Calculated properties

At the HSE06 ΔSCF level, an O atom (bonded to 1 H at 0.97 Å and 3 Hf at 2.21 to 2.83 Å; bonded to the added H; 1.8 Å into the amorphous HfO2 from the interface) at an O vacancy with added H (charge +3; 0.9 Å into the amorphous HfO2 from the interface) in a stack of amorphous HfO2 film on amorphous SiO2 (remark: atoms' shifts narrowly missed their lab check; one small model of the interface; includes a wider rearrangement of the stack; atoms move off their sites; the passivant doesn't stay bonded at the defect) shows a ΔBE(O 1s) vs. the interior mean of defect-free amorphous HfO2 of 2.44 eV. According to r2SCAN meta-GGA, ZnTe (F-43m) with Sb on 1.56% of the Te sites (2.8×10²⁰ cm⁻³) (periodic array of neutral dopants, at the undoped r2SCAN+rVV10 lattice, no spin-orbit coupling) (remark: not checked against measurements) has a hole Fermi energy (Ev − EF) with the acceptors replaced by host atoms and their holes compensated by jellium of 0.102 eV. At the PBEsol ΔSCF on HSE06 geometries level, an O atom (bonded to 1 O at 1.45 Å and 2 Zn at 1.99 to 2.04 Å; bonded to the added O; 2.5 Å into the amorphous InGaZnO4 from the interface) at interstitial O (charge 0; 1.7 Å into the amorphous InGaZnO4 from the interface) in a stack of amorphous SiO2 on amorphous InGaZnO4 (remark: atoms' shifts narrowly missed their lab check; one small model of the interface; a final state kept from drawing electrons into an empty level) shows a ΔBE(O 1s) vs. the interior mean of defect-free amorphous InGaZnO4 of 1.64 eV, an initial-state (IS) core-level shift ΔEIS of O 1s, with the mean binding energy inside the defect-free amorphous InGaZnO4 taken as zero of 1.08 eV and a final-state contribution to the O 1s core-level shift relative to the mean line inside defect-free amorphous InGaZnO4 of 0.56 eV. At the transition-state theory with Eckart tunneling on CCSD(T)//ωB97X-D3(BJ) level, the gas-phase proton-transfer reaction Nb(OH)F4 + H2O → Nb(OH)2F3 + HF (remark: the same calculation in ωB97M-V missed its lab check on rates; its basis overbinds saddles with such heavy atoms, so the barrier is probably too low) shows a log10 of the high-pressure-limit rate constant (cm³ molecule⁻¹ s⁻¹) at 100 °C of -14.9, a log10 of the high-pressure-limit rate constant (cm³ molecule⁻¹ s⁻¹) at 200 °C of -14.7, a log10 of the high-pressure-limit rate constant (cm³ molecule⁻¹ s⁻¹) at 300 °C of -14.5 and a log10 of the high-pressure-limit rate constant (cm³ molecule⁻¹ s⁻¹) at 400 °C of -14.3. At the DD-r2SCAN level, a F atom occupying an O lattice site paired with a Sr atom occupying a Hf lattice site in HfZrO4 in Pc, no. 7 (ordered alloy, ground-state structure in each charge state) (remark: not checked against measurements) shows a (-/3-) thermodynamic transition level above the valence band edge of 5.88 eV, a d(ET − EV)/dp, -1/-3 level of 9 meV/GPa and a pressure coefficient of EC − ε(-1/-3) of 5 meV/GPa. At the r2SCAN meta-GGA level, a Zn atom (bonded to 4 O; 3.70 Å from the defect) at an O vacancy holding two H (charge +2; as one H on metal and a hydroxyl; the missing O was bonded to 1 Ga and 3 Zn; nearest metals Ga at 1.7 Å, Zn at 2.3 Å, Zn at 2.8 Å, Zn at 3.0 Å and Zn at 3.4 Å) in amorphous Ga-Zn oxide (Ga:Zn = 1:2) (remark: such values missed their lab check; a learned potential made the glass) shows a ⁶⁷Zn NQCC (C_Q) of -11.5 MHz and a quadrupole asymmetry parameter η of 0.54. According to rev-vdW-DF2, the dissociation step *Al(CH3)3 → *Al(CH3)2 + *CH3 on Cl/Ru(0001) with 5.9 Cl atoms per nm² already on the surface (supercell area of 1.02 nm²) has a stretched Al-C bond length in the TS geometry (bond breaking) of 2.52 Å, a rigid-slab imaginary frequency at the first-order saddle point, given as a positive number of 128 1/cm, a net Bader charge on the adsorbate in the activated complex of 0.63 e and a ZPVE correction to the forward barrier height of 0.00 eV. At the r2SCAN meta-GGA level, a Ga atom occupying a Zr lattice site paired with a N atom occupying an O lattice site in monoclinic ZrO2 (charge +2, on the O site with 3 Zr at 2.05 to 2.16 Å, atom: N with 2 O at 1.42 to 1.46 Å, 1 Ga at 1.91 Å and 1 Zr at 2.43 Å, part of the defect) shows a net Bader charge on N in the ground state of -0.19 e. At the rev-vdW-DF2 + harmonic transition-state theory level, inward hopping of N at the Mo (100) facet (N coverage 1.3 atoms/nm², from the most stable surface site to the most stable subsurface site up to 2.15 Å deep) (remark: this method missed its lab check; run without spin, though it may be magnetic) shows a log₁₀ rate constant (s⁻¹) at 200 °C of -29.1, a log₁₀ rate constant (s⁻¹) at 300 °C of -21.8 and a log₁₀ rate constant (s⁻¹) at 400 °C of -16.7. According to r2SCAN + T-matrix and Boltzmann transport, an Er atom occupying an In lattice site in rhombohedral ZnInGaO4 in R3m, no. 160 (ordered supercell, charge state 0, 1E+20 defects/cc, isotropic average) (remark: this method missed its lab check; the real, disordered material conducts heat much less well; probably a little high, from the phonon mesh) has a lattice thermal conductivity suppression (1 − κL/κL,0) at 300 K of 10 %. According to transition-state theory on HSE06-D3(BJ)//r2SCAN+rVV10, the reaction CCl4(g) → CCl3* + Cl* (dissociative adsorption; CCl3 goes to the P atom and Cl to the In atom) at the two atoms of one dimer (bare In and bare P) on InP (001) (clean, 2x4 mixed-dimer reconstruction) (2.77 nm² supercell) (remark: r2SCAN+rVV10 missed its lab check on barriers) has a log10 r (r in s⁻¹ per free site), from the gas phase at 1 Torr and 400 °C of 1.3, a log10 r (r in s⁻¹ per free site), from the gas phase at 1 Torr and 550 °C of 1.6, a log10 r (r in s⁻¹ per free site), from the gas phase at 1 Torr and 700 °C of 1.9, a log₁₀ of the first-order rate constant for reaction from the adsorbed state, in s⁻¹, at 400 °C of 8.5, a log₁₀ of the first-order rate constant for reaction from the adsorbed state, in s⁻¹, at 550 °C of 9.4 and a log₁₀ of the first-order rate constant for reaction from the adsorbed state, in s⁻¹, at 700 °C of 9.9. At the LAK on r2SCAN geometries level, an O atom (bonded to 2 In and 2 Zn at 1.99 to 2.20 Å) in amorphous In-Zn oxide (In:Zn = 1:1) (defect-free, quenched sample 6) (remark: such values missed their lab check; a learned potential made the glass) shows a ¹⁷O quadrupole coupling C_Q (eQV_zz/h) of 1.72 MHz. At the LAK on r2SCAN geometries level, an O atom (bonded to 3 Ga at 1.85 to 1.95 Å) (the 3rd highest in coupling of 4 such) in Ga2O3 with an amorphous structure (defect-free, melt-quenched sample 7) (remark: such values missed their lab check; a learned potential made the glass) shows a ¹⁷O quadrupole coupling C_Q (eQV_zz/h) of 5.17 MHz. At the HSE06 hybrid DFT level, an As atom occupying a N lattice site paired with a F atom occupying a N lattice site in wurtzite GaN in P63mc, no. 186 (charge +1, spin 1/2, about C1 symmetry, nucleus: Ga with 4 N at 1.94 to 1.96 Å, 3.15 Å from the atom with the most spin) (remark: this charge is never the stable one; the isotropic part lacks core polarization) shows a Fermi contact term for ⁶⁹Ga of 45.0 MHz and a Ga-69 dipolar hyperfine constant A_dip (A∥ = A_iso + 2A_dip) of 3.11 MHz. According to harmonic transition-state theory on rev-vdW-DF2, the SiF3N(CH3)2* → N(CH3)2* + SiF3* step on Si-terminated RhSi(011), MnP prototype, with b < a < c (remark: this method missed its lab check on barriers) has a log10 of the probability of reaction per surface impingement from the gas at 300 °C of -0.4. At the DD-RSH-CAM level, a Pt atom occupying a Mg lattice site in cubic Mg3CdTe4 in P-43m, no. 215 (alloy with an ordered atomic arrangement) (remark: spin-orbit coupling matters here, and is left out; less sure for a partly filled d or f shell) shows a (+/0) thermodynamic transition level above the valence band edge of 0.68 eV, a (+/0) thermodynamic transition level below the conduction band edge of 2.67 eV, a (0/-) thermodynamic transition level above the valence band edge of 1.80 eV, a (0/-) thermodynamic transition level below the conduction band edge of 1.55 eV, a (-/2-) thermodynamic transition level above the valence band edge of 2.94 eV and a (-/2-) thermodynamic transition level below the conduction band edge of 0.41 eV. At the LAK on r2SCAN geometries level, a Zn atom (neighbours O at 1.94, 2.00 and 2.01 Å; H at 1.66 Å; nearest metal Zn at 2.95 Å; 1.66 Å from the defect) at interstitial H (charge -1; as H on metal; nearest metals Zn at 1.7 Å, Zn at 1.8 Å, Zn at 2.9 Å, Zn at 2.9 Å and In at 3.1 Å) in amorphous In-Ga-Zn oxide (In:Ga:Zn = 5:1:6) (remark: such values missed their lab check; a learned potential made the glass; usually not the lowest form at this charge) shows a ⁶⁷Zn NQCC (C_Q) of 9.9 MHz and a quadrupole asymmetry parameter η of 0.42. At the r2SCAN + T-matrix and Boltzmann transport level, Ti on Al's site in wurtzite AlN in P63mc (charge -1, 2 unpaired electrons, no free-carrier scattering, 1e20 defects/cm³, averaged over directions) (remark: this method missed its lab check on dopants that give free carriers; the defect's scattering is probably a little low; leaves out scattering by the defect's spin or reorientation) shows a lattice thermal conductivity suppression (1 − κL/κL,0) at 300 K of 55 % and an extra thermal resistivity at T = 300 K of 3.5 m K/kW. At the r2SCAN+rVV10 level, wurtzite-type AlN with calcium substituted on 16.7% and silicon on 16.7% of the cation sites ((0001) film, biaxial strain ε = +1%, one Al32Ca8Si8N48 quasirandom cell, lowest-lying unconstrained +P to −P path found, 48 f.u.) shows a transition-state volume per cation of 22.52 Å³, a transition-state c/a ratio of 1.569 and a calculated E_gap (at the transition state) of 2.91 eV. At the HSE06 on r2SCAN geometries level, an H atom (neighbours In at 1.96 Å (which has 6 O), In at 2.00 Å (5 O); nearest O at 2.65 and 2.67 Å) at interstitial H (charge -1; as H on metal; nearest metals In at 2.0 Å, In at 2.0 Å, Ga at 3.0 Å, Ga at 3.2 Å and In at 3.5 Å) in amorphous In-Ga oxide (In:Ga = 2:1) (remark: such values missed their lab check, which had only other elements; a learned potential made the glass; usually not the lowest form at this charge; includes a lasting rearrangement of the glass) shows an electric quadrupole coupling constant C_Q of the ²H nucleus of 0.036 MHz and a quadrupole asymmetry parameter η of 0.55. According to DFT (PBEsol), Ag diffusion along the coincidence interface of Cu(111) with N-terminated TiN(111) (matched at 4:3 surface cells, rotated by 30°, TiN strained by -2.4% and -2.4%) (remark: the same calculation in r2SCAN missed its lab check; an idealized interface) has a migration barrier of the Ag_Cu–V_Cu complex in the [-101] direction of 0.98 eV and a migration barrier of the Ag_Cu–V_Cu complex in the [1-21] direction of 0.98 eV. According to PBEsol ΔSCF on r2SCAN geometries, a Cl atom occupying an O lattice site paired with a vacant Cu site in cubic Cu2O in Pn-3m, no. 224 (charge 0, atom: Cl with 3 Cu at 2.15 Å, part of the defect) (remark: such values missed their lab check, which had only other elements) has a Cl 2p XPS chemical shift vs. Cl on the O site (q = +1) of -1.49 eV. At the r2SCAN meta-GGA level, an Au atom occupying a Ba lattice site in tetragonal BaTiO3 (remark: the perfect host is probably unstable at 0 K; this charge state isn't settled) shows a Q_Bader(Au), q = +3 of 1.15 e. At the level of a mean-field microkinetic model on RPBE//rev-vdW-DF2 (worse than guessing on published processes), thermal ALD of MoSi2 on Si-terminated hexagonal MoSi2(10-11) from Mo(N(CH3)2)4, then SiCl4, then H2 (doses: 10 Pa for 2 s then 100 Pa for 10 s then 100 Pa for 10 s, with 5 s purges) (remark: this model missed its lab check; growth from the precursor alone may be false; the model has no sink for the precursor's carbon, so any that stays limits growth; saturation is unsure, as dense layers rebuild the surface; no growth of MoSi2; that may be false, as this functional puts deposition too far uphill) shows a net Mo atom uptake per ALD cycle at 400 °C of 0.00 atoms/nm² and a net Si atom uptake per ALD cycle at 400 °C of 0.00 atoms/nm². According to ωB97M-V/SMD//B3LYP-D4, the aqueous-phase reaction GaCl2(H2O)-NHGa(OH)2(H2O) + H2O2 breaking the Ga-N bond but not the O-O bond of H2O2 (cluster model of GaN) (pathway with the entering group first bound to the metal, at 1 M etchant with 3 more explicit waters) (remark: this method missed its lab check; includes the metal's uptake of water; the metal may hold too few waters; forms with a further bridge, which can be much lower, were left out) has a reactant-complex free energy at 25 °C, referenced to the free reactants of 4.6 kJ/mol, an activation free energy ΔG‡ from the isolated reactants to TS1 at 25 °C (H transfer with formation of the Ga-O bond) of 28.5 kJ/mol, a G(intermediate) − G(separated reactants) at 25 °C (bond intact, new non-aqua ligand on the metal) of 3.0 kJ/mol, a G_rel(TS2) at 25 °C (Ga–N bond rupture, isolated reactants = 0) of 69.9 kJ/mol and a ΔGPC relative to isolated reactants (T = 25 °C) of -3.6 kJ/mol. According to r2SCAN on HSE06 geometries, Al on Si's site in ZrSiO4 in I41/amd (charge +1, spin 1, about C2 symmetry, nucleus: O with 1 Si at 1.63 Å and 2 Zr at 2.12 to 2.34 Å, 2.79 Å from the atom with the most spin, mean of 2 alike) (remark: a lower, rearranged state exists; in a test radical the isotropic part was over 25% off the all-electron value) has an isotropic ¹⁷O hyperfine constant A_iso of -3.39 MHz and an A_dip(¹⁷O) (A∥ = A_iso + 2A_dip) of -3.66 MHz. According to r2SCAN meta-GGA, Cd-doped InAlP2 (P-4m2, 1.4×10²¹ cm⁻³, 12.5% of Al sites substituted) (periodically doped ordered alloy, neutral impurities, r2SCAN cell parameters from before doping, excluding SOC) (remark: not checked against measurements) has a ratio of free-hole concentration to dopant concentration of 1. At the DFT (PBEsol) level, layered hexagonal ZnO alloyed with Na and Al (8.33% and 8.33% of the cation sublattice, respectively), flat layers imposed (fully relaxed, single Zn40Na4Al4O48 SQS) (remark: not checked against measurements) shows a lattice constant a of 3.440 Å and a c of 4.404 Å. At the r2SCAN molecular dynamics level, one impact of a neutral 25 eV Ar atom on uncovered TiN(100) substrate (perpendicular impact aimed 0.63 Å off the topmost N and 1.49 Å off Ti 0.2 Å under the top, slab held at 0 K, depths counted downward from the highest host atom, negative above it) (remark: one trajectory, not a mean) shows a distance between the projectile and the closest atom at time 1.2 fs of 3.87 Å, a distance between the projectile and the closest atom at time 7.1 fs of 3.23 Å, a distance between the projectile and the closest atom at time 13 fs of 2.60 Å, a distance between the projectile and the closest atom at time 19.1 fs of 2.03 Å, a distance between the projectile and the closest atom at time 26 fs of 1.72 Å and a distance between the projectile and the closest atom at time 32.6 fs of 1.81 Å. According to PBEsol ΔSCF on r2SCAN+rVV10 geometries, an S atom (bonded to 3 Ta of the surface) of reacted EtSH (split into C2H5 (on Ta), S (on Ta) and H (on Ta)) on bare θ-TaN(0001), ending in Ta (1.12 nm⁻² coverage) (remark: not checked against measurements; the surface is metastable, as it has a lower form; other products may be lower) has a core-level S 2p3/2 binding-energy shift (relative to S bonded to H and C in gaseous EtSH, after adding the adsorbate-free surface's work function) of -2.38 eV. At the r2SCAN meta-GGA level, oxygen at an interstitial site near the junction of orthorhombic-phase Hf0.5Zr0.5O2(100) and amorphous Al2O3 (4.4 Å into the amorphous Al2O3 from interface 1, bonded to 3 Al at charge 0, bonded to 3 Al at charge -2, Fermi level at the VBM of orthorhombic Hf0.5Zr0.5O2, against O2 molecules) (remark: one site in one model; the defect moves or rebonds away from this site; not checked against measurements) shows a defect formation energy in charge state 0 of 0.60 eV. At the harmonic transition-state theory on rev-vdW-DF2 level, the reaction Si(CH3)3* → Si(CH3)2* + CH3* on Al/Cu-terminated η2-CuAl(001) (axes b < c < a) (remark: this method missed its lab check on barriers) shows a 200 °C forward rate constant, log10(k/s⁻¹) of 3.7, a 300 °C forward rate constant, log10(k/s⁻¹) of 5.3, a 400 °C forward rate constant, log10(k/s⁻¹) of 6.4 and a lg(k_rev/s⁻¹) at 300 °C, site-normalised, unit coverages of 4.2.